DFT results

Calculations on a Ga atom (bonded to 5 O; 3.71 Å from the defect) at interstitial H (charge -1; as H on metal; nearest metals Zn at 1.7 Å, Zn at 1.7 Å, In at 2.6 Å, Ga at 3.3 Å and Zn at 3.3 Å) in amorphous-phase InGaZnO4 with LAK on r2SCAN geometries (remark: such values missed their lab check; a learned potential made the glass; usually not the lowest form at this charge) yield a quadrupole coupling C_Q of ⁷¹Ga of 9.6 MHz.